DFT results

amorphous InGaZnO_x (In/Ga/Zn molar ratio 3/1/2), Ga atom (bonded to 5 O; 2.95 Å from the defect) at interstitial H (charge +1; as a hydroxyl; nearest metals Zn at 2.5 Å, In at 2.5 Å, In at 2.8 Å, In at 2.9 Å and Ga at 2.9 Å); DFT (r2SCAN) (remark: such values missed their lab check; a learned potential made the glass); quadrupole coupling C_Q of ⁷¹Ga -8.0 MHz; field-gradient asymmetry η 0.64
a-InZnO (In:Zn = 1:3), O atom (neighbours Zn at 1.81 Å (which has 3 O), Zn at 1.88 Å (4 O), Zn at 2.06 Å (4 O), Zn at 2.07 Å (4 O); 2.76 Å from the defect) at an O vacancy (charge +2; the missing O was bonded to 1 In and 3 Zn; nearest metals Zn at 2.4 Å, In at 2.4 Å, Zn at 2.5 Å, Zn at 2.7 Å and Zn at 2.9 Å); LAK on r²SCAN geometries (remark: such values missed their lab check; a learned potential made the glass); quadrupole coupling C_Q of ¹⁷O 3.64 MHz; field-gradient asymmetry η 0.49